Calculated properties

HSE06 predicts that TiTaNbC3 (space group Imm2) has a calculated band gap of 0.00 eV.